A sheet of InB2N3 (R-3c) (3 layers) was studied in HSE06@PBE, where its electron affinity equals 3.0 eV. The (11-20) surface of rhombohedral Al4C3 (R-3m) (5.0 Å film) was studied in PBE+D3(BJ), where its electron affinity equals 4.4 eV. A two-dimensional crystal of 1T-HfS2 (thickness 1 layer) was studied in optB88-vdW, where its electron affinity equals 5.4 eV. A thin (11-20)-oriented layer of RbCsI2 (slab thickness ca. 11 Å, Miller indices {110} in the underlying cubic lattice, Tl substitution at the outermost Rb positions) was studied in revPBE+D3(BJ), where its electron affinity equals 1.7 eV. A two-dimensional crystal of Hf4S3TeSe4 was studied in LDA (remark: doubtful), where its electron affinity equals 5.3 eV. Within PBE, a thin (11-20)-oriented layer of AlGaInAs3 (roughly 8 angstroms thick, using the ordered phase's crystallographic axes, outermost arsenic atoms replaced by phosphorus) is found to have an electron affinity of 3.9 eV. Within HSE06@PBE, Al3In2P4As(100) surface (Imm2, #44) (film thickness 4.0 Å) is found to have an electron affinity of 3.4 eV. Within r2SCAN, AlInNSb(11-20) surface (P3m1, #156) (film thickness 7.7 Å) is found to have an electron affinity of 4.6 eV. Within PBE, GaIn4As4Sb(11-20) surface (R3m, #160) (film thickness 8.6 Å) is found to have an electron affinity of 3.9 eV. Ga3P2As(010) surface (Imm2, #44) (film thickness 5.8 Å) was studied in HSE06@PBE, where its electron affinity equals 4.8 eV. B1 BaO(001) surface (film thickness 8.2 Å) was studied in PBEsol, where its electron affinity equals 1.0 eV. In experiments on BaO (Fm-3m), the electron affinity is 1.3 eV. Within PBEsol, the (100) surface of MgHg2Te3 (I-4m2) (6.9 Å film) is found to have an electron affinity of 4.0 eV. Within PBEsol, ZnCdSSe(11-20) surface (P3m1, #156) (film thickness 8.2 Å) is found to have an electron affinity of 4.2 eV. Ga2SbBi(11-20) surface (R3m, #160) (film thickness 8.9 Å) was studied in PBEsol, where its electron affinity equals 4.1 eV. Within PBE, Ga3PAsSb(010) surface (Cm, #8) (film thickness 6.2 Å) is found to have an electron affinity of 4.7 eV. ZnHg4Se5(11-20) surface (R3m, #160) (film thickness 4.3 Å) was studied in PBE, where its electron affinity equals 4.1 eV.